First-principles data

Calculations on Sb4SiTe7 (P-3m1, trigonal) with r2SCAN+rVV10 yield an a-axis length of 4.246 Å and a lattice parameter c of 24.14 Å.
With r²SCAN, we obtain for Ge substituting for P (site 4 of 6) in AlB2P3 (P3m1) (1 in 18) an a-axis length of 3.371 Å, a lattice parameter c of 17.52 Å, a ⟨dNN⟩ at the dopant site of 2.032 Å and a change in cell volume per atom of -0.063 %.